compound  space group  case  method  remark  result
bixbyite In2O3  Ia-3  As on In's site, in its lowest form at each charge  DFT-HSE06  not checked against measurements  lowest principal value of the elastic dipole (positive if it expands the crystal) (charge +2, Fermi level at the valence band top) -11.9 eV; middle principal value of the elastic dipole (positive if it expands the crystal) (charge +2, Fermi level at the valence band top) -11.9 eV; highest principal value of the elastic dipole (positive if it expands the crystal) (charge +2, Fermi level at the valence band top) -4.7 eV
rutile SnO2  P42/mnm  Y on Sn's site, in its lowest form at each charge  DFT-r2SCAN  not checked against measurements  lowest principal value of the elastic dipole (positive if it expands the crystal) (charge -1, Fermi level at the valence band top) 8.7 eV; middle principal value of the elastic dipole (positive if it expands the crystal) (charge -1, Fermi level at the valence band top) 15.8 eV; highest principal value of the elastic dipole (positive if it expands the crystal) (charge -1, Fermi level at the valence band top) 16.1 eV
Si  -  (In_Si–F_i) defect complex, ground-state configuration in each charge state  DFT-r2SCAN  -  lowest principal value of the elastic dipole (positive if it expands the crystal) (charge 0) 10.5 eV; middle principal value of the elastic dipole (positive if it expands the crystal) (charge 0) 11.9 eV; highest principal value of the elastic dipole (positive if it expands the crystal) (charge 0) 19.8 eV
alpha-quartz GeO2  P3121  N on O's site, in its lowest form at each charge  DFT-r2SCAN  the supercell may bias an open shell's anisotropy; not checked against measurements  lowest principal value of the elastic dipole (positive if it expands the crystal) (charge 0) -0.7 eV; middle principal value of the elastic dipole (positive if it expands the crystal) (charge 0) 0.1 eV; highest principal value of the elastic dipole (positive if it expands the crystal) (charge 0) 1.8 eV
Si2N2O  Cmc21  (F_O–O_N) defect complex, ground-state configuration in each charge state  DD-r2SCAN  not checked against measurements  lowest principal value of the elastic dipole (positive if it expands the crystal) (charge -2, Fermi level at the valence band top) -13.5 eV; middle principal value of the elastic dipole (positive if it expands the crystal) (charge -2, Fermi level at the valence band top) 11.9 eV; highest principal value of the elastic dipole (positive if it expands the crystal) (charge -2, Fermi level at the valence band top) 21.5 eV
4H-SiC  -  point defect Cl_C, ground-state configuration in each charge state  DD-r2SCAN  not checked against measurements  lowest principal value of the elastic dipole (positive if it expands the crystal) (charge +3, Fermi level at the valence band top) 4.7 eV; middle principal value of the elastic dipole (positive if it expands the crystal) (charge +3, Fermi level at the valence band top) 19.7 eV; highest principal value of the elastic dipole (positive if it expands the crystal) (charge +3, Fermi level at the valence band top) 19.7 eV
baddeleyite (ZrO2)  -  (Si_Zr–F_i) defect complex, ground-state configuration in each charge state  DFT-HSE06  not checked against measurements  lowest principal value of the elastic dipole (positive if it expands the crystal) (charge -1, Fermi level at the valence band top) 14.2 eV; middle principal value of the elastic dipole (positive if it expands the crystal) (charge -1, Fermi level at the valence band top) 18.5 eV; highest principal value of the elastic dipole (positive if it expands the crystal) (charge -1, Fermi level at the valence band top) 20.0 eV
quartz (SiO2)  P3221  point defect Cu_Si, ground-state configuration in each charge state  DFT-r2SCAN  the supercell may bias an open shell's anisotropy; not checked against measurements  lowest principal value of the elastic dipole (positive if it expands the crystal) (charge 0) -0.9 eV; middle principal value of the elastic dipole (positive if it expands the crystal) (charge 0) 0.1 eV; highest principal value of the elastic dipole (positive if it expands the crystal) (charge 0) 2.7 eV
zinc-blende Si0.5Ge0.5  -  (V_Ge–V_Si) defect complex, ordered alloy, lowest-energy configuration for each charge state  DFT-r2SCAN  the spin is unsure; not checked against measurements  lowest principal value of the elastic dipole (positive if it expands the crystal) (charge -3, Fermi level at the valence band top) -25.2 eV; middle principal value of the elastic dipole (positive if it expands the crystal) (charge -3, Fermi level at the valence band top) -13.6 eV; highest principal value of the elastic dipole (positive if it expands the crystal) (charge -3, Fermi level at the valence band top) -12.8 eV
rhombohedral LaAlO3  R-3c  vacancy of O, in its lowest form at each charge  DFT-r2SCAN  rough, as the host's stress is far from linear; the supercell may bias an open shell's anisotropy; not checked against measurements  lowest principal value of the elastic dipole (positive if it expands the crystal) (charge +1, Fermi level at the valence band top) -2.8 eV; middle principal value of the elastic dipole (positive if it expands the crystal) (charge +1, Fermi level at the valence band top) 0.0 eV; highest principal value of the elastic dipole (positive if it expands the crystal) (charge +1, Fermi level at the valence band top) 0.0 eV
GaN  -  point defect Sb_Ga, ground-state configuration in each charge state  DD-r2SCAN  not checked against measurements  lowest principal value of the elastic dipole (positive if it expands the crystal) (charge +2, Fermi level at the valence band top) 5.2 eV; middle principal value of the elastic dipole (positive if it expands the crystal) (charge +2, Fermi level at the valence band top) 11.8 eV; highest principal value of the elastic dipole (positive if it expands the crystal) (charge +2, Fermi level at the valence band top) 11.8 eV
bromellite (BeO)  -  point defect F_O, ground-state configuration in each charge state  DD-r2SCAN  not checked against measurements  lowest principal value of the elastic dipole (positive if it expands the crystal) (charge -1, Fermi level at the valence band top) 8.8 eV; middle principal value of the elastic dipole (positive if it expands the crystal) (charge -1, Fermi level at the valence band top) 9.7 eV; highest principal value of the elastic dipole (positive if it expands the crystal) (charge -1, Fermi level at the valence band top) 21.2 eV